First-principles data

Task: estimate the EAM (force field) result for FeCo2Pt5Ni2 in P4/mmm, No. 123.
Answer: lowest optical phonon at the zone centre (negative if imaginary) 41.49 cm⁻¹

Task: estimate the MACE-MPA-0 (machine-learned potential) result for Ca2AuO2Br in R-3m, No. 166.
Answer: lowest optical phonon at the zone centre (negative if imaginary) 61.11 cm⁻¹

Task: estimate the PET-OMat-S (machine-learned potential) result for Ni5Zn2As in I4/mmm, No. 139.
Answer: lowest optical phonon at the zone centre (negative if imaginary) 119.8 cm⁻¹

Q: What does MACE-MPA-0 (machine-learned potential) give for Hf5Mn4Ru in P4/mmm, No. 123?
A: The lowest optical phonon at the zone centre (negative if imaginary) is 47.38 cm⁻¹.

Q: What does GGA-PBEsol give for TiW2NbO8 in Cmm2, No. 35?
A: The lowest optical phonon at the zone centre (negative if imaginary) is 104.0 cm⁻¹.

Q: What does MACE-MPA-0 (machine-learned potential) give for Y3GaSe2 in Immm, No. 71?
A: The lowest optical phonon at the zone centre (negative if imaginary) is 84.42 cm⁻¹.

Q: What does PET-OMat-S (machine-learned potential) give for Ca2Mg3Ag in P6_3/mmc, No. 194?
A: The lowest optical phonon at the zone centre (negative if imaginary) is 52.02 cm⁻¹.

Task: estimate the GGA-PBEsol result for Sc5GaN6 in C2/m, No. 12.
Answer: lowest optical phonon at the zone centre (negative if imaginary) 129.7 cm⁻¹

Task: estimate the EAM (force field) result for FePtCu in Imm2, No. 44.
Answer: lowest optical phonon at the zone centre (negative if imaginary) 102.2 cm⁻¹

Task: estimate the SevenNet-0 (machine-learned potential) result for Bi4SeTe5 in C2/m, No. 12.
Answer: lowest optical phonon at the zone centre (negative if imaginary) 14.54 cm⁻¹

Task: estimate the GGA-PBEsol result for Sc4RhInGa2 in R-3m, No. 166.
Answer: lowest optical phonon at the zone centre (negative if imaginary) 21.51 cm⁻¹

Task: estimate the GGA-PBEsol result for SrRhZnIn in R3m, No. 160.
Answer: lowest optical phonon at the zone centre (negative if imaginary) 84.34 cm⁻¹

Q: What does PET-OMat-S (machine-learned potential) give for Fe5Si in Cmmm, No. 65?
A: The lowest optical phonon at the zone centre (negative if imaginary) is 122.8 cm⁻¹.

Q: What does MACE-MPA-0 (machine-learned potential) give for CsCaSbBr6 in P312, No. 149?
A: The lowest optical phonon at the zone centre (negative if imaginary) is 28.25 cm⁻¹.

Q: What does GGA-PBEsol give for YScNi2Zn in Imm2, No. 44?
A: The lowest optical phonon at the zone centre (negative if imaginary) is 125.1 cm⁻¹.

Task: estimate the GGA-PBEsol result for Au2GaSn2 in Cmc2_1, No. 36.
Answer: lowest optical phonon at the zone centre (negative if imaginary) 26.97 cm⁻¹